| Compound | Symmetry | Case | Method | Result | expt. |
|---|---|---|---|---|---|
| AgPb2Nb3O10 | Cm, #8 | - | HSEsol | cell volume per atom 14 Å³/atom | - |
| Ni7CuSi4 | Pm, #6 | - | DFT-r2SCAN | shear elastic modulus 69 GPa; Young's modulus (Y) 187 GPa | - |
| rock-salt CoO | Fm-3m | - | DFT-r2SCAN | largest local moment 2.51 μ_B; magnetic polarization J 0.00 T | ordered moment = 3.8 μB (NaCl type, for Co, extrapolated to 0 K) |
| PdAg3 | I4/mmm, #139 | (213)-oriented surface | DFT-r2SCAN | E_surf 1.2 J m⁻² | - |